{"compound": "rhombohedral GaCr3HfSe8", "space_group": "R3m, #160", "method": "r²SCAN", "magnitude of m_s(Cr) with SOC [μB]": 2.89}
{"compound": "LiEu4(CN2)3I3", "space_group": "P63/mmc", "method": "r²SCAN", "magnitude of m_s(Eu) with SOC [μB]": 6.74, "net μ_spin (SOC) [μB per formula unit]": 27.92}
{"compound": "PuCu2", "space_group": "Imma", "method": "r²SCAN", "magnitude of m_s(Pu) with SOC [μB]": 4.66}
{"compound": "ZnFeIrO6", "space_group": "P-31c", "method": "r2SCAN+U", "magnitude of m_s(Fe) with SOC [μB]": 3.49, "magnitude of m_s(Ir) with SOC [μB]": 0.80}